Simulation summary

At the r²SCAN+D4 level, Mg2ZnCd2O5 in Cm, monoclinic shows an electron band mass of 0.24 m₀.

According to DFT (LDA), α-manganese(II) sulfate has an electron band mass of 1.81 m₀.

According to DFT-PBEsol, Ca2BiPO6 in Cmc2_1, orthorhombic has an electron band mass of 0.93 m₀.

According to N12-SX, IrPTe in P2_1/c, monoclinic (remark: doubtful) has an electron band mass of 0.46 m₀.

According to DFT-PBEsol, CsAg2Br2Cl in Ama2, orthorhombic has an electron band mass of 0.35 m₀.

According to r²SCAN+D3(BJ), HfZrMo4O16 in C2/m, monoclinic has an electron band mass of 1.04 m₀.

At the SCAN level, NaRhSe2 in R-3m, rhombohedral shows an electron band mass of 0.31 m₀.

According to optPBE-vdW, BaLuAuTe3 in Cmcm has an electron band mass of 0.61 m₀.

According to SCAN+rVV10, Sr2ZnNBi in P2_1/m, monoclinic (remark: doubtful: the gap is so narrow that the bands may be inverted) has an electron band mass of 0.05 m₀.

According to WC, Mg2ZnCdTeSe3 in Cm, monoclinic has an electron band mass of 0.12 m₀.

According to PBEsol+U, RbZnP in P6_3/mmc, hexagonal has an electron band mass of 0.13 m₀.

At the DFT-PBEsol level, CsRbPdH2 in Cmcm shows an electron band mass of 0.35 m₀.

According to DFT (r2SCAN), Cd4ZnSSe4 in R3m, rhombohedral has an electron band mass of 0.11 m₀.

According to r²SCAN+rVV10, a nanosheet of InGa2Te3 in Cm, monoclinic (2-layer) has an electron band mass of 0.27 m₀.

At the MVS level, In3GaTeSe3 in Pm (remark: doubtful) shows an electron band mass of 0.40 m₀.

According to HISS, Au3Al3Se5S in Cm, monoclinic (remark: doubtful) has an electron band mass of 0.30 m₀.